Vacancy-mediated Ca diffusion on the La sublattice in A-La₂O₃ (path: the lowest for long-range travel within one plane, charge -4) was studied in r²SCAN (remark: the pair may not be bound; not checked against measurements), where its diffusion barrier equals 1.74 eV.

Within optB86b-vdW on r2SCAN geometries, Biᵢ migration in cubic WN in Pm3̄m (remark: not checked against measurements; a lower path may be missing) is found to have a barrier to long-range 3D migration of 4.21 eV, a formation energy of the highest transition state for Bi migration, referenced to bulk Bi of 10.90 eV and a direct interstitial hopping barrier (no intermediate substitutional configuration) of 4.28 eV.

Be diffusion via vacancies in trigonal Al₃Ni₂ in P3̄m1 (on Al's site, paired with a vacancy of Al) was studied in r²SCAN (remark: not checked against measurements; an upper bound; activation energies built on it missed their lab check), where its migration energy in the (001) plane equals 1.05 eV, its upper bound on the 3D migration barrier equals 1.19 eV and its maximum saddle-point energy of the dopant-moving jumps, with the lowest dopant–vacancy pair as zero equals 0.99 eV.

Within optB86b-vdW on r2SCAN geometries, Rh migration by the vacancy mechanism in NiSi in Pnma (on Ni's site, paired with a vacancy of Ni, axes b < a < c) (remark: not checked against measurements; activation energies built on it missed their lab check) is found to have an energy barrier for migration parallel to [010] of 2.47 eV, an upper bound on the 3D migration barrier of 2.69 eV and a maximum saddle-point energy of the dopant-moving jumps, with the lowest dopant–vacancy pair as zero of 2.41 eV.

diffusion of the pair of substitutional Mg and a vacancy on Ni sites along the Σ3 (111)[11̄0] symmetric tilt grain boundary in CsCl-type NiAl was studied in PBEsol (remark: not checked against measurements; a path might leave an antisite behind; a lower path may exist), where its barrier height for diffusive migration along [11̄0] equals 2.58 eV, its barrier height for diffusive migration along [112̄] equals 2.58 eV, its lowest-direction migration energy relative to bulk equals -0.11 eV and its migration barrier in the easiest direction minus the bulk's, plus the segregation energy equals -0.93 eV.

Beᵢ migration in hexagonal Zr in P6₃/mmc was studied in r²SCAN (remark: not checked against measurements; activation energies built on it missed their lab check), where its barrier to long-range 3D migration equals 0.71 eV.

Nb diffusion via vacancies in cubic Al₂Au in Fm3̄m (on Al's site, paired with a vacancy of Al) was studied in PBEsol on r2SCAN geometries (remark: not checked against measurements; activation energies built on it missed their lab check), where its barrier to long-range 3D migration equals 1.46 eV and its maximum saddle-point energy of the dopant-moving jumps, with the lowest dopant–vacancy pair as zero equals 1.46 eV.

Brᵢ migration in fluorite CaF₂ (path: the lowest for long-range travel, charge +1) was studied in PBEsol (remark: not checked against measurements), where its diffusion barrier equals 1.10 eV, its migration volume ΔVm = ∂Em/∂P equals -4.3 Å3, its dE_m/dε for in-plane biaxial strain, (001) plane (ε > 0 in tension, min. over orientations) equals 29 meV/%, its biaxial strain sensitivity of the activation energy for migration, (001) plane, tension positive, signed maximum over orientations equals 42 meV/%, its lowest (signed) strain coefficient of the migration energy among orientations, under uniaxial tension along [110] equals -34 meV/% and its (∂Em/∂ε)_max over orientations, uniaxial stress along [110], tension positive equals 56 meV/%.

Within PBEsol on r2SCAN geometries, Zr diffusion via vacancies in tetragonal WSi₂ in I4/mmm (on W's site, paired with a vacancy of W) (remark: not checked against measurements; an upper bound; activation energies built on it missed their lab check) is found to have a migration energy in the (001) plane of 6.78 eV, an upper bound on the 3D migration barrier of 9.63 eV and a maximum saddle-point energy of the dopant-moving jumps, with the lowest dopant–vacancy pair as zero of 4.70 eV.

Within PBEsol on r2SCAN geometries, Cu diffusion via vacancies in cubic AlOs in Pm3̄m (on Os's site, paired with a vacancy of Os) (remark: not checked against measurements; an upper bound; activation energies built on it missed their lab check) is found to have a barrier to long-range 3D migration of 3.15 eV and a maximum saddle-point energy of the dopant-moving jumps, with the lowest dopant–vacancy pair as zero of 2.06 eV.

Nb diffusion via vacancies in cubic W in Pm3̄n (on W's site, paired with a vacancy of W) was studied in PBEsol on r2SCAN geometries (remark: not checked against measurements), where its energy barrier for migration parallel to [100] equals 3.04 eV, its upper bound on the 3D migration barrier equals 3.24 eV, its maximum saddle-point energy of the dopant-moving jumps, with the lowest dopant–vacancy pair as zero equals 0.88 eV and its impurity–vacancy binding energy (positive if attractive) equals 0.13 eV.

Within PBEsol on r2SCAN geometries, Au diffusion via vacancies in hexagonal Hf in P6₃/mmc (on Hf's site, paired with a vacancy of Hf) (remark: not checked against measurements) is found to have a migration energy in the (001) plane of 0.83 eV, an upper bound on the 3D migration barrier of 1.02 eV, a maximum saddle-point energy of the dopant-moving jumps, with the lowest dopant–vacancy pair as zero of 0.83 eV and an impurity–vacancy binding energy (positive if attractive) of 0.10 eV.

Within RPBE on r2SCAN geometries, Pdᵢ migration in hexagonal AlTi₂N in P6₃/mmc (remark: not checked against measurements) is found to have a migration energy in the (001) plane of 0.35 eV, an upper bound on the 3D migration barrier of 8.77 eV and a formation energy of the highest transition state for Pd migration, referenced to bulk Pd of 1.08 eV.

Zr diffusion via vacancies in hexagonal NbN in P6̄m2 (on Nb's site, paired with a vacancy of Nb) was studied in RPBE on r2SCAN geometries (remark: not checked against measurements; activation energies built on it missed their lab check), where its migration energy in the (001) plane equals 2.96 eV, its upper bound on the 3D migration barrier equals 3.10 eV and its maximum saddle-point energy of the dopant-moving jumps, with the lowest dopant–vacancy pair as zero equals 2.33 eV.

Feᵢ migration in hexagonal ZrB₂ in P6/mmm was studied in optB86b-vdW on r2SCAN geometries (remark: not checked against measurements), where its migration energy in the (001) plane equals 1.20 eV, its barrier to long-range 3D migration equals 1.61 eV, its ΔE (true interstitial − most stable form, on a host atom's site) equals 0.64 eV and its direct interstitial hopping barrier (no intermediate substitutional configuration) equals 0.56 eV.

Within PBEsol on r2SCAN geometries, Mnᵢ migration in hexagonal TiB₂ in P6/mmm (remark: not checked against measurements) is found to have a migration energy in the (001) plane of 0.38 eV and an upper bound on the 3D migration barrier of 1.99 eV.

Ta diffusion via vacancies in hexagonal MoP in P6̄m2 (on Mo's site, paired with a vacancy of Mo) was studied in RPBE on r2SCAN geometries (remark: not checked against measurements; a structure wasn't relaxed in its final electronic state; activation energies built on it missed their lab check), where its migration energy in the (001) plane equals 3.95 eV, its upper bound on the 3D migration barrier equals 5.50 eV and its maximum saddle-point energy of the dopant-moving jumps, with the lowest dopant–vacancy pair as zero equals 3.90 eV.

Niᵢ migration in hexagonal HfB₂ in P6/mmm was studied in r²SCAN (remark: not checked against measurements), where its migration energy in the (001) plane equals 1.95 eV, its barrier to long-range 3D migration equals 2.38 eV, its ΔE (true interstitial − most stable form, on a host atom's site) equals 1.84 eV and its direct interstitial hopping barrier (no intermediate substitutional configuration) equals 0.12 eV.

Within PBEsol, diffusion of the pair of substitutional P and a vacancy on Rh sites along the Σ5 (310)[001] symmetric tilt grain boundary in CsCl-type RhAl (remark: not checked against measurements; a path might leave an antisite behind) is found to have a barrier height for diffusive migration along [13̄0] of 4.17 eV, a lowest-direction migration energy relative to bulk of -1.55 eV and a migration barrier in the easiest direction minus the bulk's, plus the segregation energy of -4.15 eV.

Interstitial vanadium diffusion in trigonal W₂C in P3̄1m was studied in r²SCAN (remark: not checked against measurements), where its migration energy in the (001) plane equals 1.19 eV, its barrier to long-range 3D migration equals 2.07 eV and its formation energy of the highest transition state for V migration, referenced to bulk V equals 5.04 eV.

Within PBEsol on r2SCAN geometries, Rh diffusion via vacancies in hexagonal Re in P6₃/mmc (on Re's site, paired with a vacancy of Re) (remark: not checked against measurements) is found to have a barrier to long-range 3D migration of 2.17 eV, a maximum saddle-point energy of the dopant-moving jumps, with the lowest dopant–vacancy pair as zero of 2.17 eV and an impurity–vacancy binding energy (positive if attractive) of 0.06 eV.

Mnᵢ migration in trigonal V₂N in P3̄1m was studied in optB86b-vdW on r2SCAN geometries (remark: not checked against measurements; a lower path may be missing), where its migration energy in the (001) plane equals 1.29 eV, its upper bound on the 3D migration barrier equals 1.75 eV and its formation energy of the highest transition state for Mn migration, referenced to bulk Mn equals 4.85 eV.

Within PBEsol on r2SCAN geometries, Fe migration by the vacancy mechanism in Ag in Fm-3m (on Ag's site, paired with a vacancy of Ag) (remark: not checked against measurements) is found to have a barrier to long-range 3D migration of 0.86 eV, a maximum saddle-point energy of the dopant-moving jumps, with the lowest dopant–vacancy pair as zero of 0.86 eV and an impurity–vacancy binding energy (positive if attractive) of -0.02 eV.

Y diffusion via vacancies in hexagonal TaN in P6̄m2 (on Ta's site, paired with a vacancy of Ta) was studied in r²SCAN (remark: not checked against measurements; activation energies built on it missed their lab check), where its migration energy in the (001) plane equals 3.91 eV, its upper bound on the 3D migration barrier equals 4.19 eV and its maximum saddle-point energy of the dopant-moving jumps, with the lowest dopant–vacancy pair as zero equals 1.73 eV.